Simulation summary

Within B3LYP-D4/C-PCM, the first intermediate of In–As bond scission in In(OH)2(H2O)-AsH2 (InAs cluster model) by aqueous HF2⁻ (3 further explicit waters, etchant at 1 mol/L, a path on which the metal first binds the new group; at this point: with the bond whole and a new group other than water on the metal) is found to have an In(central)–As(leaving) bond length of 2.585 Å, an indium–fluorine distance in the new bond of 2.086 Å and an entering group–reaction centre–leaving group bond angle of 116 °.
Within B3LYP-D4/C-PCM, the fourth transition state in the aqueous oxidation of the In-As bond of In(OH)2(H2O)-AsH2 (a cluster model of InAs) by H2O2 with H3O⁺ (3 further explicit waters, etchant at 1 mol/L, its parts already together, multistep oxidation; at this point: In-As breaks) (remark: the vibrations don't confirm a saddle) is found to have an In(central)–As(leaving) bond length of 3.952 Å and a modulus of the imaginary frequency ωi of 28 1/cm.
Within B3LYP-D4/C-PCM, the first transition state in the aqueous oxidation of the In-As bond of In(OH)2(H2O)-AsH2 (a cluster model of InAs) by H2O2 with H3O⁺ (3 further explicit waters, etchant at 1 mol/L, its parts already together, multistep oxidation; at this point: As-O forms, O-O breaks and 2 H transfers) is found to have an In(central)–As(leaving) bond length of 2.585 Å and a modulus of the imaginary frequency ωi of 528 1/cm.